DFT (LDA) run on Co4NiRuCu2 (P2/m) finished: formation energy per atom = 0.2 eV/atom
DFT (LDA) run on cubic CoNiSi (F-43m) (remark: doubtful) finished: formation energy per atom = -0.1 eV/atom